Simulation summary

Q: What does HISS give for substitutional W on the Si site in β-SiC (total magnetic moment 1 μB for q = +1 and 2 μB for q = 0) (remark: such values missed their lab check)?
A: The photoluminescence linewidth at 0 K for recombination of a valence-band hole with the defect in charge state 0 is 0.42 eV.

Q: What does ωB97M-V//r²SCAN+rVV10 give for pyridine adsorbed on α-cristobalite SiO2(101) with 4.9 Cl per nm² (non-dissociative adsorption, θ = 0.61 nm⁻²) (remark: not checked against measurements)?
A: The binding energy to the surface (negative if bound) is -0.45 eV.

Q: What does ωB97X-D3(BJ) give for the transition state of the gas-phase protolysis MoCp2Cl2 + N2H4 → Mo(NH2NH)Cp2Cl + HCl (singlet pathway, elementary step 2 of 2)?
A: The modulus of the imaginary frequency ω‡ is 234 1/cm and the Hirshfeld fragment charge (first reactant) is 0.12 e.

Q: What does r²SCAN+rVV10 give for the reaction Zn(CF3COO)* + F* → Zn vacancy + ZnF(CF3COO)(g) at a top Zn atom (originally bonded to 5 F) on ZnF2(110) (1.65 nm² cell) (remark: not checked against measurements)?
A: The etch product desorption energy is 4.55 eV.